Simulation summary

crystal; space group; functional; formation enthalpy [eV per atom]
monoclinic Cs₂YGaBr₆; P2₁/c, #14; r2SCAN+rVV10; -1.8
orthorhombic MnNi₆Pt₅; Cmmm, #65; r²SCAN; -0.2
monoclinic Rb₃Pa₂PuTe₆; C2/m, #12; r2SCAN+rVV10; -1.3
orthorhombic Sr₁₉Cu₁₉O₄₁; Cmmm, #65; r²SCAN; -1.9
RaBiPtO6; P312; r²SCAN; -1.3
cubic LiTl₂ScCl₆; Fm3̄m, #225; r2SCAN+rVV10; -2.0
tetragonal ordered W₀.₅Mo₀.₅Cr; P4/mmm, #123; r²SCAN; 0.2
tetragonal NaGaBr₂; P4/mmm, #123; r2SCAN+rVV10; -1.1
Mg2Ir2Si; P4/mbm; r²SCAN; -0.6
orthorhombic ordered Cu₃Ga₀.₅Al₀.₅; Pmm2, #25; r²SCAN; -0.1
triclinic C₇H₁₄ClNO₆; P1̄, #2; r2SCAN+rVV10; -0.5
LaY2Ag; P4mm; r²SCAN; -0.1